HSE06 gives the (010) surface of MgCa2S3 (Immm) (13.8-Å-thick slab) a mean NN distance of 2.691 Å, a z_max − z_min of the slab's atomic positions of 11.23 Å and a minimum distance between any two atoms of 2.569 Å.
MACE-MPA-0 (machine-learned potential) predicts that the (110) surface of CoMgAs (Pnma) (8.4-Å-thick slab) has a surface energy γ of 1.22 J/m^2.